Crystal & Space group & Case & Functional & Remark & Activation energy for diffusion with a frozen-in vacancy concentration [eV] \\
\hline
Ta2C & P-3m1 & Bi migration by the vacancy mechanism, on Ta's site, paired with a vacancy of Ta & RPBE on r2SCAN geometries & the same calculation in r2SCAN missed its lab check & 2.65 \\
ScAl & Pm-3m & Ag migration by the vacancy mechanism, on Sc's site, paired with a vacancy of Sc & PBEsol on r2SCAN geometries & the same calculation in r2SCAN missed its lab check; the whole cell distorts, so it may depend on the cell's size; an upper bound & 1.56 \\
titanium trialuminide & I4/mmm & yttrium diffusion via vacancies, substituting for Al, as a complex with a vacant Al site & PBEsol on r2SCAN geometries & the same calculation in r2SCAN missed its lab check & 0.96 \\
niobium disilicide & P6₂22 & lithium diffusion via vacancies, substituting for Si, as a complex with a vacant Si site & r2SCAN meta-GGA & this method missed its lab check & 0.74 \\